Computed values

DFT (r2SCAN) predicts that SrBAsO5 [P3121] has a bulk over shear modulus of 1.74, a longitudinal sound speed of 6.21 km/s, a transverse sound speed of 3.55 km/s, a mean sound speed of 3.94 km/s, a Debye temperature of 506 K and a minimum lattice thermal conductivity of 1.4 W/(m K).